Q: What does r2SCAN on r2SCAN+rVV10 geometries give for an F atom (bonded to Mo, and to Si of the surface; one of 3 alike) of intact adsorbed MoF6 on pristine CoSi2(111) terminated by a complete Si–Co–Si triple layer (adsorption density 0.91 nm⁻²) (remark: partly dissociated, with a bond stretched by over 18%; at best metastable, as a reacted form is lower)?
A: The Bader atomic charge q(F) in the electronic ground state is -0.87 e, the net Bader charge of the core-ionized fluorine atom, core-hole charge included is -0.11 e, the adsorbate Bader electron gain in the core-hole state (overstates charge transfer) is 0.53 and the range (max − min) of F 1s shifts over like atoms in the initial-state approximation is 0.14 eV.